formula  symmetry  system  functional  remark  E<sub>form</sub> (E<sub>F</sub> at midgap) [eV]
orthorhombic SnAl4O7  Pmn21  Nd-on-Sn substitution, at the defect's most favorable μ limit  r²SCAN with HSE06 band edges  further charges may be stable  0.93
titanium dioxide-II  Pbcn  Cr<sub>Ti</sub>, at the allowed chemical potentials that minimize its formation energy  r²SCAN with HSE06 band edges  -  0.27